First-principles data

Y$_{2}$MnFeO$_{6}$ [#14]
functional: r2SCAN+U
current spin polarization along the optimal direction: 0.0 %
max. AM spin splitting: 0.00 eV
mean altermagnetic band splitting: 0.000 eV
stabilization energy of the best altermagnetic state over the best non-altermagnetic state: -19.9 meV per magnetic atom

Co$_{2}$O(SO$_{4}$) [#141]
functional: r2SCAN+rVV10
current spin polarization along the optimal direction: 0.0 %

tavorite lithium iron fluorosulphate [#2]
functional: r2SCAN+U
current spin polarization along the optimal direction: 0.0 %
max. AM spin splitting: 0.00 eV
mean altermagnetic band splitting: 0.000 eV

RbAgScF6 [I-4m2]
functional: r2SCAN+rVV10
current spin polarization along the optimal direction: 0.0 %
max. AM spin splitting: 0.00 eV
mean altermagnetic band splitting: 0.000 eV

LiLa$_{3}$MnSb$_{4}$ [#24]
functional: DFT (r2SCAN)
current spin polarization along the optimal direction: 0.0 %
max. AM spin splitting: 0.00 eV
mean altermagnetic band splitting: 0.000 eV
stabilization energy of the best altermagnetic state over the best non-altermagnetic state: -7.5 meV per magnetic atom

ZnFe3O2(PO4)2 [P21/c]
functional: r2SCAN+U
current spin polarization along the optimal direction: 0.0 %
max. AM spin splitting: 0.00 eV
mean altermagnetic band splitting: 0.000 eV
stabilization energy of the best altermagnetic state over the best non-altermagnetic state: -6.7 meV per magnetic atom

Fe$_{2}$O(AsO$_{4}$) [#12]
functional: DFT (r2SCAN)
current spin polarization along the optimal direction: 0.0 %
max. AM spin splitting: 0.00 eV
mean altermagnetic band splitting: 0.000 eV
stabilization energy of the best altermagnetic state over the best non-altermagnetic state: -36.8 meV per magnetic atom

CsNi$_{2}$F$_{6}$ [#227]
functional: r2SCAN+U
current spin polarization along the optimal direction: 0.0 %
max. AM spin splitting: 0.00 eV
mean altermagnetic band splitting: 0.000 eV
stabilization energy of the best altermagnetic state over the best non-altermagnetic state: -119.3 meV per magnetic atom

NiOsS$_{4}$ [#14]
functional: DFT (r2SCAN)
current spin polarization along the optimal direction: 0.0 %
max. AM spin splitting: 0.00 eV
mean altermagnetic band splitting: 0.000 eV
stabilization energy of the best altermagnetic state over the best non-altermagnetic state: -11.6 meV per magnetic atom

Ba3NiNb2O9 [P-3m1]
functional: r2SCAN+U
current spin polarization along the optimal direction: 0.0 %
max. AM spin splitting: 0.00 eV
mean altermagnetic band splitting: 0.000 eV

RbCuMnF6 [C2/c]
functional: r2SCAN+rVV10
current spin polarization along the optimal direction: 0.0 %
max. AM spin splitting: 0.00 eV
mean altermagnetic band splitting: 0.000 eV

MnThTe$_{3}$ [#63]
functional: r2SCAN+rVV10
current spin polarization along the optimal direction: 0.0 %
max. AM spin splitting: 0.00 eV
mean altermagnetic band splitting: 0.000 eV
stabilization energy of the best altermagnetic state over the best non-altermagnetic state: -1.9 meV per magnetic atom